PET-MAD-S 1.6+D3(BJ) (machine-learned potential) predicts that Mo2S2SeTe [P3m1] (+2% uniaxial strain along [0001]) has a lowest optical phonon frequency at Γ (imaginary shown as negative) of 25.50 1/cm.

DFT-PBEsol gives monoclinic AlAs₂GaIn₄Sb₄ [Cm, no. 8] ((010)-plane biaxial strain: -1%) a mean atomic volume of 30.0 A^3/atom.